{"formula": "ordered Sr0.5Ca0.5HfO3", "sg": "Imm2, No. 44", "case": "H_i[0] center, 30-atom cell, chemical potentials of the pure elements", "xc": "PBEsol", "defect formation enthalpy ΔHf [eV]": 2.62}
{"formula": "Hg3Zn3S4Se2", "sg": "Cm, No. 8", "case": "Zn_i[0] center, 36-atom cell, chemical potentials of the pure elements", "xc": "HSE06", "remark": "doubtful: it includes the strain energy of another functional's geometry", "defect formation enthalpy ΔHf [eV]": 1.55}
{"formula": "Zn6S5Se", "sg": "C222, No. 21", "case": "v_S[0] center (site 3 of 3), 24-atom cell, chemical potentials of the pure elements", "xc": "PBEsol", "defect formation enthalpy ΔHf [eV]": 3.69}
{"formula": "Sr2Ga2Ge", "sg": "C2/m, No. 12", "case": "Sr_i[0] center, 30-atom cell, chemical potentials of the pure elements", "xc": "LDA", "remark": "doubtful: it includes the strain energy of another functional's geometry", "defect formation enthalpy ΔHf [eV]": 0.95}
{"formula": "LaZr2Ga2", "sg": "I4/mmm, No. 139", "case": "Ga_La[0] center, 25-atom cell, chemical potentials of the pure elements", "xc": "MACE-MPA-0 (machine-learned potential)", "defect formation enthalpy ΔHf [eV]": 2.41}
{"formula": "Sc6InAlN8", "sg": "Cm", "case": "neutral Sc vacancy (site 5 of 6), 32-atom cell, from the pure elements", "xc": "r2SCAN", "defect formation enthalpy ΔHf [eV]": 10.11}
{"formula": "Ni5Si3", "sg": "P63/mcm", "case": "neutral Ni vacancy (5-fold site), 32-atom cell, Ni-rich", "xc": "r2SCAN", "defect formation enthalpy ΔHf [eV]": 1.07}
{"formula": "RaCoO6At", "sg": "P312, No. 149", "case": "v_O[0] center, 27-atom cell, chemical potentials of the pure elements", "xc": "HSE06", "remark": "doubtful: it includes the strain energy of another functional's geometry", "defect formation enthalpy ΔHf [eV]": 1.32}
{"formula": "Ir3Rh2", "sg": "I4/mmm", "case": "neutral Rh vacancy, 25-atom cell, Rh-rich", "xc": "HSE06", "remark": "doubtful: it includes the strain energy of another functional's geometry", "defect formation enthalpy ΔHf [eV]": 2.31}
{"formula": "ordered Cs1.5Li1.5As", "sg": "R-3m, No. 166", "case": "v_Cs[0] center (18-fold site), 32-atom cell, chemical potentials of the pure elements", "xc": "PBEsol+D3(BJ)", "remark": "doubtful: it includes the strain energy of another functional's geometry", "defect formation enthalpy ΔHf [eV]": 2.08}
{"formula": "Al2S2Se", "sg": "I41md, No. 109", "case": "v_Al[0] center, 40-atom cell, chemical potentials of the pure elements", "xc": "PBEsol", "defect formation enthalpy ΔHf [eV]": 4.35}
{"formula": "ordered GaP0.5As0.25Sb0.25", "sg": "Pm, No. 6", "case": "v_Ga[0] center (next to 3 P and 1 Sb), 32-atom cell, chemical potentials of the pure elements", "xc": "PET-OMat-S (machine-learned potential)", "defect formation enthalpy ΔHf [eV]": 2.52}
{"formula": "Na2TlBiI6", "sg": "R3, No. 146", "case": "v_I[0] center (site 1 of 2), 30-atom cell, chemical potentials of the pure elements", "xc": "HSE06", "remark": "doubtful: it includes the strain energy of another functional's geometry", "defect formation enthalpy ΔHf [eV]": 1.99}
{"formula": "CaAg4P2", "sg": "Cmmm, No. 65", "case": "v_P[0] center, 35-atom cell, chemical potentials of the pure elements", "xc": "r2SCAN", "defect formation enthalpy ΔHf [eV]": 0.62}
{"formula": "TaSn3S8", "sg": "P2/m, No. 10", "case": "v_S[0] center (site 2 of 4), 24-atom cell, chemical potentials of the pure elements", "xc": "HSE06+D3(BJ)", "remark": "doubtful: it includes the strain energy of another functional's geometry", "defect formation enthalpy ΔHf [eV]": 2.17}
{"formula": "Ga2SSe2", "sg": "Cc, No. 9", "case": "v_Se[0] center (site 1 of 2), 30-atom cell, chemical potentials of the pure elements", "xc": "PET-OMat-S+D3(BJ) (machine-learned potential)", "defect formation enthalpy ΔHf [eV]": 2.65}
{"formula": "Ti4VAl2C3", "sg": "R3m, No. 160", "case": "Va_C[0] center (site 2 of 3), 40-atom cell, chemical potentials of the pure elements", "xc": "SevenNet-0 (machine-learned potential)", "defect formation enthalpy ΔHf [eV]": 2.02}
{"formula": "Sb4O5Br2", "sg": "P21/c, No. 14", "case": "v_Sb[0] center (3-fold site), 44-atom cell, chemical potentials of the pure elements", "xc": "PBEsol", "defect formation enthalpy ΔHf [eV]": 4.20}
{"formula": "LaFeAl11", "sg": "P-1, No. 2", "case": "v_Al[0] center (next to 10 Al), 26-atom cell, chemical potentials of the pure elements", "xc": "r2SCAN", "defect formation enthalpy ΔHf [eV]": 0.24}
{"formula": "Ti2RhNiSb2", "sg": "R3m, No. 160", "case": "v_Ni[0] center, 24-atom cell, chemical potentials of the pure elements", "xc": "WC", "remark": "doubtful: it includes the strain energy of another functional's geometry", "defect formation enthalpy ΔHf [eV]": 0.91}
{"formula": "SrPdIn", "sg": "P31m, No. 157", "case": "Pd_Sr[0] center, 27-atom cell, chemical potentials of the pure elements", "xc": "MACE-MPA-0 (machine-learned potential)", "defect formation enthalpy ΔHf [eV]": 1.42}
{"formula": "Mg2Pt9Ga", "sg": "P4/mmm, No. 123", "case": "v_Pt[0] center (site 1 of 4), 24-atom cell, chemical potentials of the pure elements", "xc": "OFR2", "remark": "doubtful: it includes the strain energy of another functional's geometry", "defect formation enthalpy ΔHf [eV]": 1.33}
{"formula": "LaIr3Ni2", "sg": "P6/mmm, No. 191", "case": "v_La[0] center, 36-atom cell, chemical potentials of the pure elements", "xc": "BEEF-vdW", "remark": "doubtful: it includes the strain energy of another functional's geometry", "defect formation enthalpy ΔHf [eV]": 5.97}
{"formula": "LaAg3Sb2", "sg": "P-3m1, No. 164", "case": "Sb_Ag[0] center (6-fold site), 36-atom cell, chemical potentials of the pure elements", "xc": "LDA", "remark": "doubtful: it includes the strain energy of another functional's geometry", "defect formation enthalpy ΔHf [eV]": 1.10}